Formula & Theory & Remark & W_sep [J/m^2] \\
\hline
P42/mnm RuO2(101) on Cmc21 BaMgF4(010) & r²SCAN+rVV10 & this method failed a lab check: work of separation & 0.46 \\